Computed values

cubic AlN in F-43m
functional: GW (G0W0@PBE)
computed band gap: 4.53 eV
experimental value: band gap 5.34 eV (zinc blende, indirect)

TlNbS3 in Pnma
functional: HSE06@PBE
computed band gap: 1.25 eV